DFT results

1. M-phase (P21/c) HfO₂ (100) film with 4 layers of metal ions and vacuum on both sides, clean surface: one-shot HSE06 on r2SCAN+rVV10 orbitals and geometries (remark: not checked against measurements; the k-mesh can miss a band edge) mean electron affinity χ of the two faces, referenced to the bulk conduction band minimum 2.92 eV
2. freestanding (110)-oriented rutile TiO₂ (P42/mnm) film 4 cation layers thick, (2×1) cell, 2 HCl(ads)/38 Å² on each side: r2SCAN+rVV10 (remark: not checked against measurements; sensitive to the arrangement of H; the k-mesh can miss a band edge) mean electron affinity χ of the two faces, referenced to the bulk conduction band minimum 5.28 eV
3. a free-standing (100) film of 6 cation layers cut from monoclinic (P21/c) ZrO2, with 1 NH3 taken up on each face per 28 Å² cell: one-shot HSE06 on r2SCAN+rVV10 orbitals and geometries (remark: not checked against measurements; sensitive to the arrangement of H; the k-mesh can miss a band edge) mean electron affinity χ of the two faces, referenced to the bulk conduction band minimum 1.25 eV
4. a free-standing (10-10) film of 6 cation layers cut from wurtzite (P63mc) ZnO, 2×1 cell, with 1 × (O replaced by 2 Cl) on each face per 34 Å² cell: r2SCAN+rVV10 (remark: not checked against measurements; the k-mesh can miss a band edge) mean electron affinity χ of the two faces, referenced to the bulk conduction band minimum 5.96 eV
5. free-standing Hf₀.₅Zr₀.₅O₂ slab (parent phase: polar orthorhombic Pca21, orientation: (110), cation layers: 8), polar axis: c, cation order: alternating Hf/Zr planes, biaxial strain: +1.5%, adsorbates: none: HSE06 on r2SCAN+rVV10 geometries (remark: not checked against measurements; the k-mesh can miss a band edge) mean electron affinity χ of the two faces, referenced to the bulk conduction band minimum 1.16 eV
6. theta-Al₂O₃ (010) slab model (space group C2/m, 12 cation layers, no substrate), indices defined for lattice constants 11.8, 2.9, 5.6 Å, nothing adsorbed: one-shot HSE06 on r2SCAN+rVV10 orbitals and geometries (remark: not checked against measurements; the k-mesh can miss a band edge) depth of the bulk conduction band minimum below the higher of the two surface vacuum levels 1.94 eV, Eea relative to the bulk conduction-band edge (face with the lower vacuum energy) 1.80 eV